First-principles data

Within DFT (r2SCAN), Al3 Ga1 P2 Sb2 (Pm) is found to have a formation energy from the elements of -0.4 eV per atom. Within optB88-vdW, Mg2 Sn1 Te4 Tl2 (C2/m) (remark: doubtful: it includes the strain energy of another functional's geometry) is found to have a formation energy from the elements of -0.6 eV per atom. Au1 Mg2 Rh1 (Fm-3m) was studied in RPA@r²SCAN, where its formation energy from the elements equals -0.5 eV per atom. Within PET-OMat-S (machine-learned potential), Al1 In2 N5 Sc2 (R3m) is found to have a formation energy from the elements of -0.8 eV per atom. YTl2BiSe4 (P2/m) was studied in DFT (LDA) (remark: doubtful: it includes the strain energy of another functional's geometry), where its formation energy from the elements equals -0.8 eV per atom. Within SevenNet-l3i5 (machine-learned potential), Au1 Hf1 Mg2 (F-43m) is found to have a formation energy from the elements of -0.2 eV per atom. Within DFT (PBEsol), Ag2 Cd1 Ge1 S2 Se2 (P1) is found to have a formation energy from the elements of -0.3 eV per atom. Within TM, Nb1 Pd2 (Immm) is found to have a formation energy from the elements of -0.4 eV per atom.